Calculated properties

Formula & Space group & System & Functional & Result & experimental value \\
\hline
BaGaSnH & P3m1, #156 & - & r²SCAN with independent particles and G0W0's gap & electronic permittivity by independent particles 14.34 & - \\
RbLiSn$_2$P$_2$ & P$\bar{3}$m1, #164 & gap: HSE06, wavelength: 589, thickness: 500 & r²SCAN with independent particles and HSE06's gap & electronic permittivity by independent particles 10.22 & - \\
Ba$_2$OTe & P4/nmm, #129 & - & r²SCAN with independent particles and HSE06's gap & electronic permittivity by independent particles 4.81; spread of the onset of absorption between polarisations 0.84 eV; limiting solar efficiency of a film 500 nm thick 5.6 %; absorption coefficient at 589 nm 0.00 per μm & - \\
AgI$_2$ & R$\bar{3}$m, #166 & - & r²SCAN+rVV10 with independent particles and HSE06's gap & electronic permittivity by independent particles 4.77; spread of the onset of absorption between polarisations 0.09 eV; limiting solar efficiency of a film 500 nm thick 4.4 %; absorption coefficient at 589 nm 0.03 per μm & - \\
cubic GeTe & Fm-3m & - & r²SCAN with independent particles and optB86b-vdW's gap & electronic permittivity by independent particles 77.50; spread of the onset of absorption between polarisations 0.00 eV & GeTe (R3m): electronic permittivity 36 (295 K) \\
NaPa3O8 & C2/m & gap: HSE06, wavelength: 589, thickness: 500 & r²SCAN+rVV10 with independent particles and HSE06's gap & electronic permittivity by independent particles 4.74 & - \\
CsSbF$_6$ & R$\bar{3}$, #148 & gap: HSE06, wavelength: 589, thickness: 500 & r²SCAN with independent particles and HSE06's gap & electronic permittivity by independent particles 2.07 & - \\
Na$_3$Hg$_6$Sn$_4$F$_{23}$ & P1, #1 & - & r²SCAN with independent particles and HSE06's gap & electronic permittivity by independent particles 3.15; spread of the onset of absorption between polarisations 0.01 eV; limiting solar efficiency of a film 500 nm thick 2.0 %; absorption coefficient at 589 nm 0.00 per μm & - \\
CdAs$_2$O$_6$ & P$\bar{3}$1m, #162 & - & r²SCAN with independent particles and HSE06's gap & electronic permittivity by independent particles 3.60; Abbe number 45.8; spread of the onset of absorption between polarisations 0.23 eV; absorption coefficient at 589 nm 0.00 per μm & - \\
kesterite Cu$_2$ZnGeSe$_4$ & - & gap: HSE06, wavelength: 954, thickness: 500 & r²SCAN with independent particles and HSE06's gap & electronic permittivity by independent particles 9.52 & - \\
CaBeB$_2$O$_5$ & I$\bar{4}$, #82 & gap: HSE06, wavelength: 589, thickness: 500 & r²SCAN with independent particles and HSE06's gap & electronic permittivity by independent particles 2.26 & - \\
CaLa2GeCl4 & R-3m & - & r²SCAN+rVV10 with independent particles and G0W0's gap & electronic permittivity by independent particles 8.42 & - \\
CaSb$_2$Br$_2$ & R$\bar{3}$m, #166 & - & r²SCAN with independent particles and rev-vdW-DF2's gap & electronic permittivity by independent particles 7.70; spread of the onset of absorption between polarisations 0.14 eV & - \\
SrCaTi$_2$O$_6$ & Cmcm, #63 & - & r²SCAN with independent particles and HSE06's gap & electronic permittivity by independent particles 4.99; Abbe number 18.4; spread of the onset of absorption between polarisations 0.06 eV; absorption coefficient at 589 nm 0.00 per μm & - \\
Ge2As2Te5 & P-3m1 & - & r²SCAN+rVV10 with independent particles and r²SCAN+rVV10's gap & electronic permittivity by independent particles 73.14; spread of the onset of absorption between polarisations 0.04 eV & - \\
Ba$_5$Hf$_3$Sb$_2$O$_{15}$ & C2/m, #12 & - & r²SCAN with independent particles and HSE06's gap & electronic permittivity by independent particles 4.31; Abbe number 25.0; spread of the onset of absorption between polarisations 0.11 eV; absorption coefficient at 589 nm 0.00 per μm & - \\